At the PBEsol level, Zr4C3 [R-3m] shows an E_f of -0.83 eV per atom.

At the r2SCAN+D3(BJ) level, Zn2PCl [P-6m2] shows an E_f of -0.40 eV per atom.

In experiments on RbBr (Fm-3m), the formation enthalpy is -389 kJ/mol (298 K). At the MACE-MPA-0 (machine-learned potential) level, CsCl-type RbBr [Pm-3m] shows an E_f of -1.84 eV per atom.

According to PET-OMAD-S+D3(BJ) (machine-learned potential), HgCs2Te [Fm-3m] has an E_f of -0.77 eV per atom.